## rhombohedral antimony, biaxially strained by -1% in the (10-10) plane
WC results
remark: doubtful
density of states within about 0.2 eV of the Fermi level: 0.090 states/eV per atom

## potarite (PdHg) (space group P4/mmm)
PBEsol results
bulk modulus: 146 GPa